Simulation summary

Sr2ScO3F [P4/nmm], (100) surface, 6.0 Å film by HSE06 => EA 1.20 eV
Ga<sub>2</sub>Al<sub>3</sub>O<sub>8</sub> [C2/m] by HISS => density of states within about 0.4 eV of the Fermi energy 0.288 states/eV per atom
CdZn<sub>3</sub>Te<sub>4</sub> [Pmm2] by r2SCAN => volume 30.1 Å³/atom
TaRh<sub>2</sub>Ni [P4/mmm], neutral Rh on the Ni site (Rh<sub>Ni</sub>), pure-element reservoirs, 32-atom supercell by r2SCAN => formation energy E<sub>f</sub> -0.32 eV
La<sub>5</sub>Nb<sub>2</sub>O<sub>12</sub> [C2/m] by r2SCAN => density of states within about 0.4 eV of the Fermi energy 0.108 states/eV per atom
ScAuIn [P6<sub>3</sub>/mmc], (10-10) slab, 4.1 Å thick film by r2SCAN => nearest-neighbor distance averaged over all atoms 2.699 Å, film thickness measured between the outermost atomic centers 2.795 Å, min. internuclear distance 2.540 Å
cesium manganese tribromide [P6<sub>3</sub>/mmc], neutral Mn monovacancy (V<sub>Mn</sub>), cell size N<sub>atoms</sub> = 30 by r2SCAN+rVV10 (remark: not the ground state) => cell spin magnetic moment 23 μ_B, maximum atom-resolved spin moment 4.575 μ_B
RuNi<sub>3</sub>Si<sub>8</sub> [Fmmm], neutral Ni interstitial (Ni<sub>i</sub>), cell size N<sub>atoms</sub> = 24 by r2SCAN => density of states within about 0.4 eV of the Fermi energy 0.213 states/eV per atom
In<sub>2</sub>PSb [Ima2], (100) slab, 10.9 Å thick film by r2SCAN => theoretical smallest direct gap 0.859 eV
Mg<sub>3</sub>RhCu<sub>2</sub>In<sub>3</sub> [P-62m], (10-10) slab, 13.1 Å thick film by HISS (remark: doubtful) => density of states within about 0.2 eV of the Fermi energy 0.379 states/eV per atom
MnIr<sub>2</sub>Al<sub>4</sub>, (0001) film, ~13 Å thick, indexed on the ordered crystal's axes, outermost Al replaced by In by r2SCAN (remark: doubtful) => WF 3.96 eV
Zr<sub>6</sub>PS<sub>9</sub>Te<sub>2</sub>, sheet, large pair separation by r2SCAN (remark: doubtful) => EA 4.96 eV
CuBi3O6 [P2/m] by PBEsol (remark: without LO-TO splitting) => highest Γ-point phonon frequency 587 cm⁻¹
LuLaO<sub>2</sub> [R-3m], neutral H in an interstitial position (H<sub>i</sub>), cell size N<sub>atoms</sub> = 28 by PBEsol => density of states within about 0.4 eV of the Fermi energy 0.279 states/eV per atom
Al<sub>2</sub>NP [P3m1], neutral N monovacancy (V<sub>N</sub>) (site 2 of 2), cell size N<sub>atoms</sub> = 32 by HSE06 => theoretical occupied-unoccupied gap 0.000 eV
TaRuCoZn [F-43m], (110) slab, 16.9 Å thick film by TASK => WF 4.31 eV
CaZnSbH [R-3m], (11-20) slab, 6.5 Å thick film by optB88-vdW (remark: doubtful: it includes the strain energy of another functional's geometry) => surface formation energy 0.69 J/m^2
Pt<sub>2</sub>Ni [I4<sub>1</sub>/amd], (001) slab, 11.4 Å thick film by r2SCAN => theoretical band gap E<sub>g</sub> 0.00 eV
zeta′-Au<sub>5</sub>Sn, vanadium at the Sn position, 1 out of 4 by r2SCAN (remark: doubtful) => density of states within about 0.4 eV of the Fermi energy 0.380 states/eV per atom, cell spin magnetic moment 2.624 μ_B, maximum atom-resolved spin moment 2.481 μ_B
InGaAsSb [P222<sub>1</sub>], neutral As monovacancy (V<sub>As</sub>), pure-element reservoirs, 32-atom supercell by vdW-DF (remark: doubtful: it includes the strain energy of another functional's geometry) => formation energy E<sub>f</sub> 1.85 eV
AuCuIn [I4mm] by PET-OMat-S (machine-learned potential) => formation energy per atom -0.07 eV per atom
ZrTi<sub>3</sub>Pt<sub>4</sub>Pd<sub>8</sub> [I4/mmm] by PBEsol => bulk modulus B<sub>0</sub> 224 GPa
PtNiAgAl<sub>3</sub> [P3m1], neutral Ag interstitial (Ag<sub>i</sub>), pure-element reservoirs, 24-atom supercell by r2SCAN (remark: doubtful: a label or description may not fit the structure that was computed) => formation energy E<sub>f</sub> 1.69 eV
BaPdP [P-6m2], (11-20) slab, 10.4 Å thick film by sX-LDA => theoretical band gap E<sub>g</sub> 0.00 eV